At the r²SCAN level, monoclinic Au4In4Sn3Sb (gold indium tin antimonide) [Pm] (remark: doubtful) shows an E_mix (ref. AuInSn and AuInSb, both Amm2) of 3.432 meV atom⁻¹.